LDA run on Au3Ag2Sn [C2/m, monoclinic], +1.2% biaxial strain in the (001) plane (remark: doubtful) finished: elastic strain energy = 4.246 meV/atom
SevenNet-l3i5 (machine-learned potential) run on PdAu [R-3m, rhombohedral], +2.25% biaxial strain in the (0001) plane finished: elastic strain energy = 9.877 meV/atom, half-trace of the in-plane stress tensor (compression negative) = 4.032 GPa
PBE run on Al2AsSb [P-4m2], +2% uniaxial strain along [110], other dimensions held finished: elastic strain energy = 2.953 meV/atom, uniaxial stress (tension positive) = 1.746 GPa
PBE run on monoclinic BaBiO3 [C2/m, monoclinic], +1% uniaxial strain along [010] finished: elastic strain energy = 0.700 meV/atom, uniaxial stress (tension positive) = 1.305 GPa
rigid-ion Morse (force field) run on MgCoTi2O6 [R3, rhombohedral], +3.6% uniaxial strain along [1-100] finished: elastic strain energy = 9.790 meV/atom, uniaxial stress (tension positive) = 7.994 GPa
PBEsol run on Na5H7Se4O18 [P-1, triclinic], -1.2% biaxial strain in the (010) plane finished: elastic strain energy = 0.898 meV/atom, half-trace of the in-plane stress tensor (compression negative) = -0.735 GPa
optB88-vdW run on 1T-HfSe2 [P-3m1], +1.6% biaxial strain in the (0001) plane, other dimensions held finished: elastic strain energy = 5.977 meV/atom, half-trace of the in-plane stress tensor (compression negative) = 2.282 GPa
PBE+D3(BJ) run on ordered InP0.25As0.75 [R3m, rhombohedral], +1.5% biaxial strain in the (0001) plane finished: elastic strain energy = 4.634 meV/atom, half-trace of the in-plane stress tensor (compression negative) = 1.647 GPa